Compound  Space group  Theory  Result  expt.
AlBO4Sr  #173  GGA-PBE  ρ 3.71 g/cm3; formation energy ΔE_cp relative to the most competing phases 52 meV/atom; energy of cohesion 6.23 eV atom⁻¹  -
Ti3Fe2CoAs3  Amm2  r²SCAN  ρ 7.24 g/cm3; formation energy ΔE_cp relative to the most competing phases 67 meV/atom; energy of cohesion 4.78 eV atom⁻¹; density of states at the Fermi level 0.41 per eV per atom  -
scandium tin sulfide (Sc4SnS3)  #187  GGA-PBE  ρ 4.23 g/cm3; formation energy ΔE_cp relative to the most competing phases -7 meV/atom; energy of cohesion 5.20 eV atom⁻¹; density of states at the Fermi level 0.48 per eV per atom  -
cesium sodium thorium fluoride (CsNaThF6)  #9  r²SCAN  ρ 5.06 g/cm3; energy of cohesion 5.24 eV atom⁻¹  -
yttrium bismuth telluride (YBiTe3)  #160  optB86b-vdW  ρ 6.64 g/cm3; formation energy ΔE_cp relative to the most competing phases 18 meV/atom  YBiTe3 (Bi2Te2S type, R-3m): density = 6.78 g/cm³ (directly measured density)
spinel MgS4Y2  #227  r²SCAN  ρ 3.17 g/cm3; formation energy ΔE_cp relative to the most competing phases 11 meV/atom; energy of cohesion 5.30 eV atom⁻¹  MgS4Y2 (α, Yb3S4 type, Pnma): density = 3.64 g/cm³ (low-temperature modification, X-ray)
Ca5Mn2O7  R-3m  r²SCAN+U  ρ 3.88 g/cm3; formation energy ΔE_cp relative to the most competing phases 20 meV/atom  -
Cl3FeOPd  #31  r²SCAN+U+rVV10  ρ 4.02 g/cm3; formation energy ΔE_cp relative to the most competing phases 21 meV/atom  -
TlPb4SbO6  Cmm2  r²SCAN+rVV10  ρ 8.84 g/cm3; energy of cohesion 4.13 eV atom⁻¹  -
iron uranium oxide (Fe2UO6)  #12  r²SCAN  ρ 7.00 g/cm3; formation energy ΔE_cp relative to the most competing phases 35 meV/atom; energy of cohesion 5.88 eV atom⁻¹  -
2H-TaTe2  #194  r²SCAN+rVV10  ρ 8.75 g/cm3; formation energy ΔE_cp relative to the most competing phases 26 meV/atom; density of states at the Fermi level 0.46 per eV per atom  TaTe2 (phase not stated): density = 9.4 g/cm³ (monoclinic)
CoP3  Im-3  GGA-PBE  ρ 4.38 g/cm3; formation energy ΔE_cp relative to the most competing phases -110 meV/atom; energy of cohesion 4.40 eV atom⁻¹; density of states at the Fermi level 0.03 per eV per atom  density = 4.41 g/cm³ (skutterudite, 298 K, X-ray density)
barium calcium chloride (BaCa2Cl6)  #15  r²SCAN+rVV10  ρ 2.92 g/cm3; formation energy ΔE_cp relative to the most competing phases 57 meV/atom; energy of cohesion 4.44 eV atom⁻¹  -
CaMn2N2  P-3m1  r²SCAN+rVV10  ρ 4.74 g/cm3; formation energy ΔE_cp relative to the most competing phases 18 meV/atom; energy of cohesion 4.53 eV atom⁻¹  -
RbGdPt6Be2  P6/mmm  r²SCAN  ρ 11.31 g/cm3; energy of cohesion 5.32 eV atom⁻¹; density of states at the Fermi level 0.30 per eV per atom  -
calcium vanadium oxide (Ca2V3O7)  #1  r²SCAN+U  ρ 3.81 g/cm3; formation energy ΔE_cp relative to the most competing phases 157 meV/atom  -
BaMgTi2O6  P-31m  r²SCAN  ρ 4.12 g/cm3; formation energy ΔE_cp relative to the most competing phases 91 meV/atom; energy of cohesion 6.25 eV atom⁻¹  -
Tl9CeTe6  I4/m  r²SCAN  ρ 8.35 g/cm3; formation energy ΔE_cp relative to the most competing phases -24 meV/atom; energy of cohesion 2.87 eV atom⁻¹  -
potassium cobalt oxide (KCoO3)  #194  r²SCAN  ρ 3.61 g/cm3; energy of cohesion 4.00 eV atom⁻¹; density of states at the Fermi level 0.46 per eV per atom  -
paraelectric hexagonal MnO3Y  -  r²SCAN  ρ 5.13 g/cm3; formation energy ΔE_cp relative to the most competing phases 22 meV/atom; energy of cohesion 6.19 eV atom⁻¹  MnO3Y (hexagonal, P63cm): density = 5.14 g/cm³ (single crystal)
Cs2CeF6  Fm-3m  r²SCAN  ρ 4.15 g/cm3; formation energy ΔE_cp relative to the most competing phases 60 meV/atom; energy of cohesion 4.73 eV atom⁻¹  -
beryllium indium sulfide (BeIn2S4)  #121  r²SCAN  ρ 3.81 g/cm3  -
Rb2PdTe2  Immm  r²SCAN  ρ 4.97 g/cm3; formation energy ΔE_cp relative to the most competing phases -26 meV/atom; energy of cohesion 2.98 eV atom⁻¹  -
NaLuSi2O6  C2/c  r²SCAN  ρ 4.77 g/cm3; formation energy ΔE_cp relative to the most competing phases -3 meV/atom; energy of cohesion 6.33 eV atom⁻¹  -
ytterbium lutetium oxide (YbLu2O4)  #63  r²SCAN  ρ 10.52 g/cm3; formation energy ΔE_cp relative to the most competing phases 51 meV/atom; energy of cohesion 6.76 eV atom⁻¹  -
Li-Sc-Nb-Sn compound Li2ScNbSn2  #164  r²SCAN  ρ 5.81 g/cm3; formation energy ΔE_cp relative to the most competing phases 118 meV/atom; energy of cohesion 3.72 eV atom⁻¹; density of states at the Fermi level 0.17 per eV per atom  -
La-Ni-Rh compound La2Ni3Rh  #166  GGA-PBE  ρ 8.94 g/cm3; formation energy ΔE_cp relative to the most competing phases 17 meV/atom; energy of cohesion 5.18 eV atom⁻¹; density of states at the Fermi level 0.77 per eV per atom  -
cesium nickel palladium fluoride (Cs2NiPdF6)  #225  r²SCAN+U  ρ 5.79 g/cm3; formation energy ΔE_cp relative to the most competing phases 18 meV/atom  -
Cu2MnFeS4  Pmn21  r²SCAN  ρ 4.07 g/cm3; energy of cohesion 4.02 eV atom⁻¹; density of states at the Fermi level 0.352 per eV per atom  -
magnesium silver hydride (Mg3Ag2H2)  #139  r²SCAN  ρ 4.85 g/cm3; formation energy ΔE_cp relative to the most competing phases 90 meV/atom; energy of cohesion 2.36 eV atom⁻¹; density of states at the Fermi level 0.18 per eV per atom  -
W-Fe-Be compound W2FeBe3  #194  GGA-PBE  ρ 11.39 g/cm3; energy of cohesion 5.70 eV atom⁻¹; density of states at the Fermi level 0.39 per eV per atom  -
rhodium oxide (RhO)  #131  r²SCAN  ρ 8.71 g/cm3; energy of cohesion 4.81 eV atom⁻¹; density of states at the Fermi level 0.598 per eV per atom  -